HSE06 hybrid DFT run on CoRu5Sc6 (space group #71), (001) surface, 20.0 Å thick finished: workfunction = 4.1 eV
HISS run on Sn3Co2 (space group #194), (0001) surface, 18.9 Å thick finished: workfunction = 4.4 eV
r2SCAN meta-GGA run on LaScZn2 (space group P4/mmm), (110) surface, 9.7 Å film finished: workfunction = 3.3 eV
HSE06 hybrid DFT run on Sc4SbS3 (space group P63/mmc), neutral Sb-on-Sc antisite (next to 3 S and 3 Sb), 48-atom cell, from the pure elements (remark: doubtful: it includes the strain energy of another functional's geometry) finished: ΔEf = 3.1 eV